First-principles data

UO2F2 (R-3m), sheet, 3 layers by r2SCAN+D3(BJ) -> cleaving energy 0.2 J m⁻²